formula	symmetry	case	method	vacuum work function [eV]
TiCoSi	Pnma	(001) surface, 10.2 Å film	LDA	3.83